DFT results

intermetallic MgZr2 in No. 12, (10-11)-oriented surface, 5.5 Å slab; r2SCAN+SOC (remark: doubtful: it includes the strain energy of another functional's geometry); γ_surf: 1.38 J/m^2